Calculated properties

| Formula | Case | Method | Remark | Result |
|---|---|---|---|---|
| freestanding HfO$_{2}$ membrane with (112) faces and 8 cation layers, derived from the tetragonal P42/nmc polymorph | Miller indices referred to a 3.6 × 3.6 × 5.2 Å cell, under -3% biaxial strain, clean surfaces | one-shot HSE06 on r2SCAN+rVV10 orbitals and geometries | not checked against measurements; it may have no barrier to the lower form; only metastable; the k-mesh can miss a band edge | electron affinity (from the bulk band edge, mean of both faces) 1.64 eV |
| vacuum-separated ZrO$_{2}$ (100) slab containing 6 cation planes and constructed from the non-centrosymmetric orthorhombic structure (space group Pca2_1) | polar axis ∥ c, surface O-to-Cl exchange (2 Cl per O) at a coverage of 1 exchanged O per 26 Å² on each face | HSE06 on r2SCAN+rVV10 geometries | not checked against measurements; the k-mesh can miss a band edge | electron affinity (from the bulk band edge, mean of both faces) 3.76 eV |
| a free-standing (100) film of 4 cation layers cut from polar orthorhombic (Pca21) Hf0.5Zr0.5O2 | polar axis c, Hf and Zr in alternate planes, with 2 × (O replaced by 2 F) on each face per 26 Å² cell | r2SCAN+rVV10 | not checked against measurements; the k-mesh can miss a band edge | electron affinity (from the bulk band edge, polarization's positive face) 4.92 eV; electron affinity (from the bulk band edge, polarization's negative face) 4.95 eV |
| free-standing (10-10) film of 3 cation layers cut from hexagonal (P-3m1) La2O3 | indices in the a, b, c = 3.9, 3.9, 6.1 Å setting, adsorbate-free | r2SCAN+rVV10 | not checked against measurements; the k-mesh can miss a band edge | electron affinity (from the bulk band edge, mean of both faces) 1.25 eV |
| cubic MgO (110) slab model (rock salt, Fm-3m, 10 cation layers, no substrate) | 2×2 cell, with 1 × (3 O replaced by 2 N) on each face per 50 Å² cell | r2SCAN+rVV10 | not checked against measurements; the k-mesh can miss a band edge | electron affinity (from the bulk band edge, mean of both faces) -0.07 eV |
| free-standing rutile (P42/mnm) TiO$_{2}$(101) slab with 6 cation layers | (2×1) cell, 5 HF(ads)/50 Å² on each side | r2SCAN+rVV10 | not checked against measurements; some molecules are loosely bound and turn easily; sensitive to the arrangement of H; the k-mesh can miss a band edge | electron affinity (from the bulk band edge, mean of both faces) 5.41 eV |
| a free-standing (01-12) film of 8 cation layers cut from α (corundum, R-3c) Ga2O3 | indexed on a 5.0 × 5.0 × 13.4 Å cell, with 1 H2O taken up on each face per 27 Å² cell | one-shot HSE06 on r2SCAN+rVV10 orbitals and geometries | not checked against measurements; sensitive to the arrangement of H; the k-mesh can miss a band edge | electron affinity (from the bulk band edge, mean of both faces) 3.26 eV |
| free-standing rutile (P42/mnm) GeO$_{2}$(001) slab with 16 cation layers | nothing adsorbed on either face | one-shot HSE06 on r2SCAN+rVV10 orbitals and geometries | not checked against measurements; the k-mesh can miss a band edge | electron affinity (from the bulk band edge, mean of both faces) 4.34 eV |